Computed values

Ta3NbMn2 in P4/mmm by DFT-r2SCAN -> ρ × λ (worst axis) 23.9 ×10⁻¹⁶ Ω m²
Nb in P-1 by DFT-r2SCAN -> Nb 4d PDOS at E_F (states/eV/Nb atom) 0.93